BeCdSSe (space group P3m1), neutral interstitial S, 36-atom cell | r2SCAN | maximum displacement of a host atom from its unrelaxed position 1.658 angstrom
WMo (space group P4/nmm), neutral interstitial H, 32-atom cell | r2SCAN | maximum displacement of a host atom from its unrelaxed position 0.067 angstrom
Y4PdS2 (space group Cmcm), neutral interstitial C, 28-atom cell | r2SCAN | maximum displacement of a host atom from its unrelaxed position 0.604 angstrom
Cu2O3 (space group Cmmm), neutral interstitial Cu, 30-atom cell | r2SCAN | maximum displacement of a host atom from its unrelaxed position 0.279 angstrom
RbLi2InCl6 (space group R-3), neutral interstitial In, 30-atom cell | HSE06 | maximum displacement of a host atom from its unrelaxed position 0.422 angstrom
SrRu2IrGa4 (space group R-3m), neutral interstitial Sr, 32-atom cell | r2SCAN | maximum displacement of a host atom from its unrelaxed position 0.404 angstrom
InGa6Sb7 (space group R3m), neutral Cu interstitial, 42-atom cell | r2SCAN | maximum displacement of a host atom from its unrelaxed position 0.100 angstrom
Zr4CoAg (space group P4/mmm), neutral interstitial Co, 24-atom cell | r2SCAN | maximum displacement of a host atom from its unrelaxed position 0.541 angstrom
SrGa4O7 (space group Pmn21), neutral Sr interstitial, 48-atom cell | r2SCAN | maximum displacement of a host atom from its unrelaxed position 1.840 angstrom
La3MnGaSe7 (space group P6_3), neutral interstitial He, 24-atom cell | PBEsol (remark: not the ground state) | maximum displacement of a host atom from its unrelaxed position 0.204 angstrom
KPO2F2 (space group Pnma), neutral P-site vacancy, 24-atom cell | HSE06 | maximum displacement of a host atom from its unrelaxed position 2.205 angstrom
BaSrPd2Ga2 (space group P-3m1), neutral interstitial Ba, 24-atom cell | r2SCAN | maximum displacement of a host atom from its unrelaxed position 3.136 angstrom
LaIrCoO6 (space group P312), neutral H interstitial, 27-atom cell | r2SCAN | maximum displacement of a host atom from its unrelaxed position 0.241 angstrom
HgTl2F2 (space group I4/mmm), neutral interstitial Tl, 25-atom cell | r2SCAN | maximum displacement of a host atom from its unrelaxed position 1.209 angstrom
NaAg2BiBr6 (space group R3), neutral interstitial O, 30-atom cell | r2SCAN | maximum displacement of a host atom from its unrelaxed position 2.552 angstrom
Ga2Al2BAs5 (space group R3m), neutral As interstitial, 40-atom cell | r2SCAN | maximum displacement of a host atom from its unrelaxed position 0.758 angstrom
SrZn (space group Pnma), neutral interstitial C, 32-atom cell | r2SCAN | maximum displacement of a host atom from its unrelaxed position 0.434 angstrom
Cd2HgZnS4 (space group I-4), neutral S interstitial, 32-atom cell | r2SCAN | maximum displacement of a host atom from its unrelaxed position 0.912 angstrom
LiTl2FeF6 (space group Fm-3m), neutral interstitial F, 30-atom cell | HSE06 | maximum displacement of a host atom from its unrelaxed position 0.777 angstrom
Ba5InAl5 (space group P-6m2), neutral interstitial H, 33-atom cell | r2SCAN | maximum displacement of a host atom from its unrelaxed position 0.164 angstrom
ZrBi (space group P213), neutral Bi vacancy, 32-atom cell | r2SCAN | maximum displacement of a host atom from its unrelaxed position 0.158 angstrom
Ta4CN (space group C2/m), neutral interstitial H, 36-atom cell | r2SCAN | maximum displacement of a host atom from its unrelaxed position 0.070 angstrom
SrMg2YAu4 (space group R-3m), neutral Au antisite on the Mg site, 32-atom cell | r2SCAN (remark: doubtful: a reported test of magnetic order or of stability may not show what is said of it) | maximum displacement of a host atom from its unrelaxed position 0.971 angstrom
Ba2CaFeO6 (space group Fm-3m), neutral O-site vacancy, 30-atom cell | r2SCAN | maximum displacement of a host atom from its unrelaxed position 0.200 angstrom
Zr2TiS2Se4 (space group P3m1), neutral interstitial F, 36-atom cell | r²SCAN+D3(BJ) | maximum displacement of a host atom from its unrelaxed position 0.385 angstrom
Fe6Co (space group R-3m), neutral C interstitial, 28-atom cell | PBEsol | maximum displacement of a host atom from its unrelaxed position 0.339 angstrom
Cs2AgAs (space group Cmcm), neutral Cs interstitial, 32-atom cell | r2SCAN | maximum displacement of a host atom from its unrelaxed position 1.626 angstrom
Rb2GeAs2 (space group Ibam), neutral interstitial Rb, 30-atom cell | r2SCAN | maximum displacement of a host atom from its unrelaxed position 0.576 angstrom
Ga8PAs4Sb3 (space group R3m), neutral interstitial As, 48-atom cell | r2SCAN | maximum displacement of a host atom from its unrelaxed position 0.982 angstrom
Co2Pt2Ni3 (space group C2/m), neutral interstitial C, 28-atom cell | r2SCAN | maximum displacement of a host atom from its unrelaxed position 0.161 angstrom
Ta3Mo5 (space group I4mm), neutral Mo-on-Ta antisite (next to 10 Mo and 4 Ta), 32-atom cell | r2SCAN | maximum displacement of a host atom from its unrelaxed position 0.025 angstrom
Zr2Mo3Si4 (space group P21/c), neutral Ar interstitial, 36-atom cell | r2SCAN | maximum displacement of a host atom from its unrelaxed position 0.429 angstrom